Calculated properties

silver tetracyanoborate in P-43m, +1.6% uniaxial strain along [001] by DFT-PBEsol => energy difference ΔE with respect to the unstrained lattice 0.102 meV/atom, uniaxial stress (+ tensile, − compressive) 0.116 GPa
Ba2MnB2O6 in C2/m, spins alternating (110) planes by vdW-DF-cx => largest on-site spin moment 4.540 μ_B
CsMg3ZnPAs2 in Pmm2, -1.5% biaxial strain in the (010) plane, other dimensions held by GW (G0W0 from r2SCAN) => calculated bandgap energy 1.86 eV
CuAlSeS in P-4 by DFT-r2SCAN => crystallographic density Dx 4.203 g/cc, average nearest-neighbor distance 2.324 Å, lattice constant a 5.444 Å, lattice parameter c 10.75 Å, average distance from the Al site to its 4 nearest neighbors 2.331 Å
NiPd7B4 in Cm by DFT-HSE06 => calculated bandgap energy 0.00 eV
MgSb2 in Cmce by LAK (remark: doubtful: it includes the strain energy of another functional's geometry) => enthalpy of formation -0.08 eV atom⁻¹
CH2ClI in Pna2_1, at 4 GPa by DD-RSH-CAM => calculated bandgap energy 4.99 eV
SrCu2CdSb2 in P-3m1 by DFT-HSE06 => enthalpy of formation -0.42 eV atom⁻¹
La3CuPbS7 in P6_3 by SevenNet-0 (machine-learned potential) => enthalpy of formation -1.45 eV atom⁻¹
HfZrNi2Si4 in P4mm by DFT-HSE06 => D(E) averaged from about 0.2 eV below to about 0.2 eV above EF 0.410 states/eV per atom
MnTiF6 in Fm-3m, -1.5% biaxial strain in the (111) plane by optB88-vdW => largest on-site spin moment 4.535 μ_B
CdHgSSe in R3m by DFT-r2SCAN => average volume per atom 27.5 Å³ per atom
YFeI in P-3m1, on the lattice of YGaI by DFT (LDA) => calculated bandgap energy 0.00 eV
FeWO4Cl in Pmmn, spins parallel by LDA+U => largest on-site spin moment 3.833 μ_B
Cr3Te2Se2 in C2/m, spins ferromagnetic by DFT-PBEsol => magnetic moment per atom 1.38 μB/atom
In2ZnSiO4 in C2/m, +1.5% biaxial strain in the (001) plane by PET-MAD-S 1.6 (machine-learned potential) => energy difference ΔE with respect to the unstrained lattice 5.437 meV/atom, ⟨σ∥⟩ (tension positive) 4.778 GPa
RuSi3O8 in Immm by SevenNet-l3i5 (machine-learned potential) => enthalpy of formation -2.09 eV atom⁻¹
HfTiPd4 in P4/mmm by DFT-PBEsol => D(E) averaged from about 0.4 eV below to about 0.4 eV above EF 0.608 states/eV per atom, energy difference ΔE with respect to the Cmmm ordered configuration 1.787 meV/atom
Ni3Pb4 in C2/m by MACE-MPA-0 (machine-learned potential) => average volume per atom 20.8 Å³ per atom
LaEuTi2O6 in P4/mmm by DFT-HSE06 => calculated bandgap energy 0.00 eV
Zr6In2N in P4/mmm, +1% uniaxial strain along [110], other dimensions held by PET-OMat-S (machine-learned potential) => energy difference ΔE with respect to the unstrained lattice 1.150 meV/atom, uniaxial stress (+ tensile, − compressive) 1.772 GPa
MgAg2SnTe3Se in Cm, Cm order with 50% unlike pairs by DFT-HSE06 => calculated bandgap energy 0.79 eV
C8H6Br4 in P-1, at 4 GPa by HSE06+D3 => longest C bond length in the first coordination shell 1.473 Å, (V − V0)/V0 -20.66 %
Bi3SbS2Te4 in R3m by PET-OMat-S+D3(BJ) (machine-learned potential) => average volume per atom 30.3 Å³ per atom